DFT results

ZnAl2Se4 (space group I-4), holes by r2SCAN with spin–orbit coupling → Seebeck coefficient S at T = 900 K and doping concentration 1e+18 cm⁻³ 780 μV/K, Seebeck coefficient S at T = 900 K and doping concentration 1e+19 cm⁻³ 582 μV/K, Seebeck coefficient S at T = 900 K and doping concentration 1e+20 cm⁻³ 385 μV/K, Seebeck coefficient S at T = 900 K and doping concentration 1e+21 cm⁻³ 197 μV/K
MnSn2(BO3)2 (space group No. 12), at 300 K by r2SCAN+U+rVV10 → median heat-carrier speed in the least thermally conductive direction 1.2 km/s, median lifetime of heat-carrying phonons along the direction of lowest thermal conductivity 19 ps